First-principles data

## bixbyite In2O3 (Ia-3), vacancy of In, charge -2, spin 1/2, on the In site with 6 O at a mean 2.19 Å, about C1 symmetry, nucleus: In with 6 O at 2.07 to 2.28 Å, 2.28 Å from the atom with the most spin
DD-PBE0 on HSE06 geometries results
remark: this charge is never the stable one
¹¹⁵In nuclear quadrupole coupling constant: -123 MHz
net unpaired spin inside the atomic Voronoi polyhedron: -0.006 electrons